DFT results

formula & symmetry & functional & remark & result \\
\hline
trigonal NaZnInCl6 & P-31c & r²SCAN+rVV10 & - & energy separation between the two highest valence bands 0.00 eV \\
trigonal BaPtV2O8 & P-3 & DFT-HSE06 & - & calculated direct band gap 3.69 eV; calculated band gap with SOC 3.49 eV; calculated minimum direct band gap with spin-orbit coupling 3.56 eV \\
monoclinic Rb3NdBi2Se6 & C2/m & r²SCAN+rVV10 & 4f levels left out & distance to the convex hull 0.0 meV per atom; crystal density 5.62 g/cm^3; formation energy with SOC -1.240 eV atom⁻¹ \\
DyB2C2 & P4/mbm & DFT-r2SCAN & - & unscreened plasma frequency 5.33 eV; root-mean-square Fermi velocity 8.02 ×10⁵ m/s; interconnect figure of merit ρλ 14.9 ×10⁻¹⁶ Ω m²; minimum plasma frequency 5.32 eV; highest plasma frequency ωp in any direction 5.33 eV; best-axis ρλ 13.9 ×10⁻¹⁶ Ω m² \\
monoclinic Hf2Ti3C4 & C2/m & DFT-r2SCAN & - & bare intraband plasma frequency ħω_p 3.53 eV; minimum unscreened plasma energy over polarizations 2.55 eV; energy of the lowest plasmon mode 21.18 eV; solar absorptance αs (opaque) 52 %; T_vis of a 10 nm film 30 %; spectral width of the indefinite-permittivity range 0.00 eV \\
hexagonal RbZnBe3F9 & P-6c2 & DFT-r2SCAN & - & energy separation between the two highest valence bands 0.00 eV \\
tetragonal Ca2Zn & I4/mcm & DFT-r2SCAN & - & average atomic basin volume of calcium from Bader analysis 19.9 Å³; average atomic basin volume of zinc from Bader analysis 53.2 Å³ \\
monoclinic RbAuUSe2S & C2/m & r²SCAN+rVV10 & - & energy offset ΔE to the next same-spin valence band 0.02 eV \\